First-principles data

With r2SCAN, we obtain for In3HgBa [No. 107] a worst-axis ρ_0λ of 28.3 ×10⁻¹⁶ Ω m².
Calculations on La4AsPS2 [No. 10] with r2SCAN+rVV10 yield a worst-axis ρ_0λ of 22.4 ×10⁻¹⁶ Ω m².
With r2SCAN, we obtain for InAu4La2Si3 [No. 115] a worst-axis ρ_0λ of 30.5 ×10⁻¹⁶ Ω m².
With r2SCAN, we obtain for Sn2ZrSc [No. 13] a worst-axis ρ_0λ of 58.3 ×10⁻¹⁶ Ω m².